Computed values

[harmonic transition-state theory on rev-vdW-DF2] adsorbed Si₂H₆ → adsorbed SiH₃SiH₂ + adsorbed H on Ru(101̄5) bearing 2.4 Me-amd ligands per nm², 1.69 nm² cell, Me-amd: N,N'-dimethylacetamidinate (remark: this method missed its lab check on clean surfaces' barriers; an adsorbate has partly split; an adsorbed state may be short-lived): common logarithm of the rate constant of the back reaction in s⁻¹ per site, at 300 °C and unit coverages = 8.4
[harmonic transition-state theory on r2SCAN+rVV10//rev-vdW-DF2] dissociation of adsorbed Mo(PF₃)₄ into adsorbed Mo(PF₃)₃ and PF₃ on the (110) surface of tetragonal MoSi₂, Mo/Si-terminated (remark: the same calculation in rev-vdW-DF2 missed its lab check on barriers; a ligand is bound by another atom than usual; an earlier saddle may be higher; no saddle was found on the path): common logarithm of the rate constant of the back reaction in s⁻¹ per site, at 300 °C and unit coverages = -0.4
[harmonic transition-state theory on optB88-vdW//rev-vdW-DF2] reaction Mo(PhEt)2* + O* → Mo(PhEt)* + cyclo[C(CH2CH3)(O)CHCHCHCHCH]* on Mo(110), PhEt: ethylbenzene (remark: the same calculation in rev-vdW-DF2 missed its lab check on barriers; an adsorbate's ring lies on the surface, and has nearly left its metal; the path may rise further; only an estimate, as no saddle converged): common logarithm of the rate constant of the back reaction in s⁻¹ per site, at 300 °C and unit coverages = -12.7